compound & case & theory & remark & result \\
\hline
bare Mo(110) surface & band of the N-N stretch of NH2 bonded to Mo and N (mixed with the skeletal bend at Mo bonded to 10 Mo and N; one mode per cell) at the reacting site after the step N2H4 → NHNH2* + H* (N2H4 dissociates at a bond to H), 1.1 nm² cell & PBEsol & not checked against measurements; the product may have lower forms & infrared intensity (per cell, field normal to the surface) 6.5 km/mol \\
reaction Ru(cymene)(chd)* → Ru(cyclo[CH2CHCHCHCHCH])(cymene)* + H* on Ru(10-15) precovered with 5.9 O per nm² & 1.69 nm² cell, chd: 1,3-cyclohexadiene, cymene: p-cymene & harmonic transition-state theory on RPBE//rev-vdW-DF2 & the layer rearranges into a higher form than its reference, and a lower one may exist; an adsorbate's ring lies on the surface, and has nearly left its metal; an adsorbed state may be short-lived; it may split as it lands; the barrier may be far too high, as the path may not begin at the reactant's lowest pose; the search may have missed a lower arrangement of the layer; may be too fast, as any rise to the separated fragments isn't counted; the reactant is unbound in this method, so this means little & log10 of the forward rate constant in s⁻¹ (200 °C) 9.5; log10 of the forward rate constant in s⁻¹ (300 °C) 10.3; log10 of the forward rate constant in s⁻¹ (400 °C) 10.8 \\